First-principles data

Crystal & Space group & System & Theory & Remark & Result \\
\hline
amorphous In-Ga oxide (In:Ga = 3:1) & - & In atom (neighbours O at 2.05, 2.06, 2.28, 2.34 and 2.55 Å; H at 1.88 Å; nearest metal In at 3.19 Å; 1.8 Å from the defect) at an O vacancy holding two H (charge +2; as one H on metal and a hydroxyl; the missing O was bonded to 3 In; nearest metals In at 1.8 Å, In at 2.2 Å, In at 2.3 Å, In at 3.7 Å and In at 3.7 Å) & r2SCAN ΔSCF & not checked against measurements; a learned potential made the glass; without the cell's charged background, about 0.2 eV higher per unit of positive charge & core-level In 3d binding-energy shift (relative to its element's mean in the defect-free film) 0.47 eV \\
gas-phase dissociation ZrF4(PH3)⁺ (in loosely held pieces) → ZrF3(PH3) + F⁺ & - & - & ωB97M-V//ωB97X-D3(BJ) & not checked against measurements & dissociation energy at 0 K 14.43 eV \\
polar Pca2₁ phase of Hf$_{0.5}$Zr$_{0.5}$O$_2$ with 6.25 cat.% Ga and compensating vacancies on 1.56% of O sites & - & (111) film at +1% biaxial strain, one quasi-random Hf15Zr15Ga2O63 cell, uniform polarization reversal with oxygen crossing the cation planes, through Pbcm & r2SCAN+rVV10 & - & volume per cation site (at the transition state) 33.12 Å³; calculated band gap (at the transition state) 3.80 eV \\
the aqueous cleavage of the Si-N bond of Si(NH2)3-NHCH3 (a cluster model of SiCN) by HF2⁻ & - & 3 further explicit waters, etchant at 1 mol/L, associative path & ωB97M-V/SMD//B3LYP-D4 & this method missed its lab check; the change with temperature is unreliable; ωB97M-V's Si-N barriers are far below those from measured etch rates & Gibbs energy barrier at 80 °C (largest rise from the reactants or any minimum reached first) 40.6 kJ/mol; log10 of the Eyring rate per bond in s⁻¹ (80 °C, 1 mol/L of etchant) 6.9 \\
an isolated pair of neutral Ru and Cd atoms & - & lowest electronic state found, spin-unrestricted & scalar-relativistic PBE0 & unlike r2SCAN's & net number of unpaired spins (1.6 Å apart) 0.00; net number of unpaired spins (2.2 Å apart) 2 \\
the reaction SiI* → I* + Si* on Si-terminated IrSi(011) (axes b < a < c) & - & - & harmonic transition-state theory on r2SCAN+rVV10//rev-vdW-DF2 & the same calculation in rev-vdW-DF2 missed its lab check on barriers & log10 of the backward rate constant in s⁻¹ (300 °C, per site at unit coverages) 10.0 \\
dissociation of adsorbed ZnCl$_2$ into adsorbed ZnCl and Cl on Cu(111) & - & - & harmonic transition-state theory on RPBE//rev-vdW-DF2 & the saddle is mainly another motion than the bond's breaking & log10 of the forward rate constant in s⁻¹ (200 °C) 13.0; log10 of the forward rate constant in s⁻¹ (300 °C) 13.1; log10 of the forward rate constant in s⁻¹ (400 °C) 13.1; log10 of the backward rate constant in s⁻¹ (300 °C, per site at unit coverages) 8.8; log10 of the reaction probability per collision from the gas (300 °C) -0.5 \\
OH/H-terminated Si(100)-(2×1) (one of each per dimer, all OH on the same side of the dimer row) & - & reaction O-H* + SiH(NMe2)3 → O-SiH(NMe2)2* + HNMe2 (first ligand exchange), 1.18 nm² cell & r2SCAN+rVV10 & - & H-N distance at the transition state (a bond that the reaction forms) 1.07 Å; Si-O distance at the transition state (a bond that the reaction forms) 2.45 Å; O-H distance at the transition state (a bond that the reaction breaks) 1.53 Å; Si-N distance at the transition state (a bond that the reaction breaks) 1.87 Å \\
B-doped wurtzite Al$_{0.75}$Sc$_{0.25}$N with B on 8.33% of cation sites & - & stress-free, one quasi-random Al32Sc12B4N48 cell & r2SCAN meta-GGA & the same calculation in HSE06 missed its lab check & calculated band gap (counting any defect levels) 2.57 eV \\
an isolated pair of neutral V and Hf atoms & - & lowest electronic state found, relative to the separate atoms & scalar-relativistic PBE0 & not checked against measurements & interaction energy (0.3 Å apart) 9232.8 eV; interaction energy (0.35 Å apart) 6141.1 eV; interaction energy (0.4 Å apart) 4174.7 eV; interaction energy (0.45 Å apart) 2897.5 eV; interaction energy (0.5 Å apart) 2063.3 eV; interaction energy (0.6 Å apart) 1115.6 eV \\
the gas-phase dissociative electron attachment e⁻ + AlMe(hfac) → Al(hfac) + CH3⁻ & - & hfac: hexafluoroacetylacetonato & r2SCAN-D4//ωB97X-D3(BJ) & not checked against measurements & thermochemical threshold energy at 0 K 3.24 eV \\
pristine rutile TiO$_2$(110) & - & etch step CCl4(g) → CCl2 (on 1 O) + 2 Cl (each on 1 Ti) (CCl4 breaking its C-Cl bond), 1.15 nm² cell & r2SCAN+rVV10 & not checked against measurements; sensitive to the slab's thickness; the saddle may be that of another motion & activation barrier (from the adsorbed state) 1.13 eV; transition-state energy (relative to the separated reactants) 0.41 eV; reverse barrier 3.14 eV; overall barrier (largest rise from any state to a later one) 1.13 eV \\
amorphous InGaZnO4 & - & In atom (bonded to 5 O; 3.59 Å from the defect) at interstitial H (charge -1; as a hydroxyl; nearest metals Zn at 2.3 Å, Zn at 2.5 Å, Ga at 2.6 Å, Zn at 2.6 Å and Ga at 2.7 Å) & r2SCAN meta-GGA & such values missed their lab check, which had only other elements; a learned potential made the glass; metals trap two of the electrons, and in HSE06 such forms are almost never as stable as charge +1; the sign means little, as η is near 1 & quadrupole coupling C_Q of ¹¹⁵In -212 MHz; field-gradient asymmetry η 0.99 \\
clean Al(111) surface & - & Cl atom (bonded to Mo, and to Al of the surface; one of 2 alike) of intact adsorbed MoO2Cl2, coverage 0.91 per nm² & RPBE ΔSCF on r2SCAN+rVV10 geometries & not checked against measurements; partly dissociated, with a bond stretched by over 18%; at best metastable, as a reacted form is lower & core-level Cl 2p3/2 binding-energy shift (relative to Cl bonded to Mo in gaseous MoO2Cl2, after adding the adsorbate-free surface's work function) -3.87 eV \\
alpha-quartz silica & - & substitutional Ge on the Si site paired with interstitial F, charge 0, spin 1/2, about C1 symmetry, nucleus: Si with 4 O at 1.60 to 1.67 Å, 1.67 Å from the atom with the most spin & HSE06 hybrid DFT & HSE06, which gave the structure, may spread the hole too far & net spin on the atom (in its Voronoi cell) -0.005 electrons; net s spin on the atom (in its PAW sphere) -0.003 electrons; net p spin on the atom (in its PAW sphere) -0.007 electrons; net d spin on the atom (in its PAW sphere) 0.002 electrons \\
zinc-blende AlAs & F-43m & interstitial B & G₀W₀@r2SCAN + r2SCAN relaxation energies & a lower state may be missing; not converged with the cell's size; not checked against measurements & transition level above valence band (+1/0) 1.54 eV; transition level above valence band (0/-1) 1.74 eV \\